Q: What does r²SCAN on HSE06 geometries give for Ag replacing Si in 4H-SiC (4H polytype, charge -1, spin 1, on the hexagonal site of Si, about C3v symmetry, nucleus: Ag with 4 C at 2.13 to 2.15 Å, part of the defect, 2.14 Å from the atom with the most spin) (remark: transition-metal guests' couplings missed their lab check; the orbital term is left out, and may be large)?
A: The silver-107 anisotropic hyperfine interaction parameter b (with A∥ = a + 2b) is 10.5 MHz.